First-principles data

* Ti3O(PO4)3 (P21/m): r2SCAN+U electron effective mass me* along the b direction 3.0 m0
* Ti3Rh2IrGa3 (P-62m): DFT-r2SCAN interband ε2 averaged over 800–2500 nm 22